magnesium arsenide Mg3As2 (space group Pn-3m, cubic) by PBE0 -> computed smallest direct gap 2.274 eV; vs observed: Mg3As2 (cubic, Ia-3): band gap = 2.6 eV
ordered LiCd0.5Zn0.5F3 (space group R3, rhombohedral) by HSE06@PBE -> computed band gap 6.29 eV
NaCl-type ZrS by AM05 -> density of states within about 0.2 eV of the Fermi level 0.624 states/eV per atom, mean Fermi velocity 8.226 10⁵ m/s
InGaScAlO6 (space group Cm) by DFT-PBE -> computed band gap 2.59 eV
TaPbGe2 (space group P-4m2) by PW91 -> density of states within about 0.2 eV of the Fermi level 0.611 states/eV per atom, mean Fermi velocity 4.724 10⁵ m/s
yttrium gallium aluminum nitride YGaAl2N4 (space group Pmmm, orthorhombic) by DFT-PBEsol (remark: doubtful) -> hole mass (harmonic mean over directions) 0.702 m_e
In6N2As3Sb (space group P3m1, trigonal) by LAK -> computed band gap 0.38 eV
titanium molybdenum nitride Ti2MoN3 (space group P-3m1, trigonal), pressure: 20 GPa by DFT-PBEsol -> change in volume -5.363 %